Formula & Method & Remark & Result \\
\hline
tetragonal BaTe$_2$ (100)/orthorhombic Te$_2$SO$_7$ (010) & r2SCAN+rVV10 & - & work of separation (WoS) 0.18 J/m²; shortest interatomic distance across the interface 2.75 Å; interfacial dipole energy -0.36 eV \\
tetragonal SnO$_2$ (110)/4H SiC (10$\bar{1}$0) & r2SCAN+rVV10 & - & work of separation (WoS) 2.11 J/m²; shortest interatomic distance across the interface 1.49 Å; interfacial dipole energy 0.86 eV \\
tetragonal ZrO$_2$ (101)/tetragonal YVO$_4$ (100) & r2SCAN+rVV10 & - & work of separation (WoS) 1.25 J/m²; shortest interatomic distance across the interface 2.10 Å; interfacial dipole energy -0.34 eV \\
orthorhombic SrSn (010)/SiC (110) (F$\bar{4}$3m) & r2SCAN+rVV10 & this method failed a lab check: work of separation & work of separation (WoS) 1.58 J/m² \\
Fm-3m ZrO2(110) on Pnma GeSe(100) & r2SCAN+rVV10 & - & work of separation (WoS) 0.83 J/m²; shortest interatomic distance across the interface 1.83 Å; interfacial dipole energy -1.70 eV \\
tetragonal PbTiO$_3$ (100)/cubic ZnSe (110) & r2SCAN+rVV10 & - & work of separation (WoS) 0.55 J/m²; shortest interatomic distance across the interface 2.00 Å; interfacial dipole energy -0.50 eV \\
Fm-3m HoS(100) on Fm-3m Co2MnSi(110) & r2SCAN+rVV10 & - & work of separation (WoS) 2.17 J/m²; shortest interatomic distance across the interface 2.61 Å; contact potential difference -2.26 eV \\
Pmn21 WTe2(001) on I41/amd GdVO4(100) & r2SCAN+rVV10 & this method failed a lab check: work of separation & work of separation (WoS) 0.39 J/m² \\
Pm-3m LaPd3(100) on I4/mmm TiAl3(001) & r2SCAN+rVV10 & - & work of separation (WoS) 4.44 J/m²; shortest interatomic distance across the interface 2.46 Å; contact potential difference 0.56 eV \\
F-43m CdS(100) on C2/m Ga2O3(100) & r2SCAN+rVV10 & - & work of separation (WoS) 0.57 J/m²; shortest interatomic distance across the interface 2.32 Å; interfacial dipole energy 0.01 eV \\
F-43m BAs(111)B on P-6m2 InSe(0001) & r2SCAN+rVV10 & - & work of separation (WoS) 0.24 J/m²; shortest interatomic distance across the interface 3.50 Å \\
orthorhombic YCuS$_2$ (100)/monoclinic ZrO$_2$ (111) & r2SCAN+rVV10 & - & work of separation (WoS) 1.03 J/m²; shortest interatomic distance across the interface 2.25 Å; interfacial dipole energy 0.75 eV \\